Computed values

R-3m TlBiTe2 (0001)/F-43m GaAs (111)B | r2SCAN+rVV10 | work of separation: 0.501 J m-2 | minimum atom–atom distance between film and substrate: 2.70 Å | interface dipole Δ: -1.11 eV